An O atom (bonded to 2 In, 1 Ga and 1 Zn at 1.88 to 2.44 Å) in amorphous In-Ga-Zn oxide (In:Ga:Zn = 3:2:1) (defect-free, quenched sample 5) was studied in HSE06 on r²SCAN geometries (remark: such values missed their lab check; a learned potential made the glass), where its nuclear quadrupole coupling constant C_Q of ¹⁷O equals -3.58 MHz.
An O atom (bonded to 3 Ga; 2.73 Å from the defect) at an O vacancy holding two H (charge 0; as two H on metals; the missing O was bonded to 3 Ga; nearest metals Ga at 1.7 Å, Ga at 2.1 Å, Ga at 2.9 Å, Ga at 3.2 Å and Ga at 3.5 Å) in Ga$_2$O$_3$ with an amorphous structure was studied in r²SCAN (remark: such values missed their lab check; a learned potential made the glass), where its nuclear quadrupole coupling constant C_Q of ¹⁷O equals 6.33 MHz and its quadrupolar asymmetry equals 0.88.
Within r²SCAN, an O atom (bonded to 2 In and 1 Ga; 3.22 Å from the defect) at interstitial H (charge +1; as a hydroxyl; nearest metals In at 2.4 Å, In at 2.6 Å, In at 2.6 Å, In at 2.8 Å and In at 2.9 Å) in amorphous In-Ga oxide (In:Ga = 3:1) (remark: such values missed their lab check; a learned potential made the glass) is found to have a nuclear quadrupole coupling constant C_Q of ¹⁷O of 4.90 MHz and a quadrupolar asymmetry of 0.70.
Within LAK on r²SCAN geometries, an O atom (bonded to 3 In and 1 Zn; 3.86 Å from the defect) at an O vacancy (charge +2; the missing O was bonded to 2 In and 2 Zn; nearest metals Zn at 2.0 Å, In at 2.2 Å, Zn at 2.3 Å, In at 2.4 Å and In at 3.6 Å) in a-InZnO (In:Zn = 2:1) (remark: such values missed their lab check; a learned potential made the glass; includes a lasting rearrangement of the glass) is found to have a nuclear quadrupole coupling constant C_Q of ¹⁷O of -3.11 MHz.
Within HSE06 on r²SCAN geometries, an O atom (bonded to 2 Ga and 1 Zn; to 2 Ga and 2 Zn without the defect; 2.86 Å from the defect) at interstitial H (charge +1; as a hydroxyl; nearest metals Zn at 2.4 Å, Ga at 2.4 Å, Ga at 2.5 Å, Zn at 2.6 Å and Ga at 2.7 Å) in a-GaZnO (Ga:Zn = 2:1) (remark: such values missed their lab check; a learned potential made the glass) is found to have a nuclear quadrupole coupling constant C_Q of ¹⁷O of 4.72 MHz.
An O atom (bonded to 3 Ga; 1.70 Å from the defect) at an O vacancy holding two H (charge +2; as one H on metal and a hydroxyl; the missing O was bonded to 3 Ga; nearest metals Ga at 1.5 Å, Zn at 2.9 Å, Ga at 3.0 Å, Ga at 3.0 Å and Ga at 3.0 Å) in amorphous mixed oxide of indium, gallium and zinc in the atomic proportions 1:4:1 was studied in LAK on r²SCAN geometries (remark: such values missed their lab check; a learned potential made the glass; includes a lasting rearrangement of the glass; the sign means little, as η is near 1), where its nuclear quadrupole coupling constant C_Q of ¹⁷O equals -3.92 MHz.
Within LAK on r²SCAN geometries, an O atom (neighbours Ga at 1.86 Å (which has 4 O), Ga at 1.93 Å (5 O), In at 2.06 Å (5 O); 3.76 Å from the defect) at an O vacancy (charge 0; the missing O was bonded to 3 Ga; nearest metals Ga at 1.5 Å, Ga at 1.6 Å, Ga at 2.3 Å, In at 3.5 Å and Ga at 3.7 Å) in a-InGaO (In:Ga = 1:5) (remark: such values missed their lab check; a learned potential made the glass) is found to have a nuclear quadrupole coupling constant C_Q of ¹⁷O of 4.63 MHz and a quadrupolar asymmetry of 0.22.
Within r²SCAN, an O atom (bonded to 2 In and 1 Ga at 1.87 to 2.12 Å) in a-InGaO (In:Ga = 2:1) (quenched structure 3, no defects) (remark: such values missed their lab check; a learned potential made the glass) is found to have a nuclear quadrupole coupling constant C_Q of ¹⁷O of 4.90 MHz and a quadrupolar asymmetry of 0.24.
Within HSE06 on r²SCAN geometries, an O atom (bonded to 1 In, 1 Ga and 1 Zn; 2.77 Å from the defect) at an O vacancy holding two H (charge 0; as two H on metals; the missing O was bonded to 1 In and 2 Ga; nearest metals Ga at 2.0 Å, In at 2.1 Å, Ga at 2.5 Å, In at 3.0 Å and Ga at 3.4 Å) in amorphous mixed oxide of indium, gallium and zinc in the atomic proportions 2:3:1 (remark: such values missed their lab check; a learned potential made the glass) is found to have a nuclear quadrupole coupling constant C_Q of ¹⁷O of 3.40 MHz.
Within LAK on r²SCAN geometries, an O atom (bonded to 1 In, 1 Ga and 1 Zn; to 1 In, 1 Ga and 2 Zn without the defect; 2.72 Å from the defect) at interstitial H (charge +1; as a hydroxyl; nearest metals Zn at 2.5 Å, In at 2.5 Å, Ga at 2.7 Å, In at 2.7 Å and In at 2.9 Å) in amorphous mixed oxide of indium, gallium and zinc in the atomic proportions 2:1:1 (remark: such values missed their lab check; a learned potential made the glass; includes a lasting rearrangement of the glass) is found to have a nuclear quadrupole coupling constant C_Q of ¹⁷O of 5.40 MHz.
An O atom (bonded to 1 In and 2 Ga; 3.89 Å from the defect) at an O vacancy holding one H (charge -1; as H on metal; the missing O was bonded to 3 Ga; nearest metals Ga at 1.9 Å, Ga at 2.1 Å, Ga at 2.4 Å, Ga at 2.7 Å and Ga at 3.4 Å) in a-InGaO (In:Ga = 1:2) was studied in LAK on r²SCAN geometries (remark: such values missed their lab check; a learned potential made the glass; it may ionize in a larger cell; metals trap two of the electrons, and in HSE06 such forms are almost never as stable as charge +1), where its nuclear quadrupole coupling constant C_Q of ¹⁷O equals 4.87 MHz.
Within r²SCAN, an O atom (bonded to 1 Ga and 2 Zn; 3.88 Å from the defect) at interstitial H (charge -1; as a hydroxyl; nearest metals Zn at 2.2 Å, Zn at 2.5 Å, Ga at 2.7 Å, Ga at 2.8 Å and Ga at 3.0 Å) in a-GaZnO (Ga:Zn = 1:1) (remark: such values missed their lab check; a learned potential made the glass; metals trap two of the electrons) is found to have a nuclear quadrupole coupling constant C_Q of ¹⁷O of -3.21 MHz and a quadrupolar asymmetry of 0.69.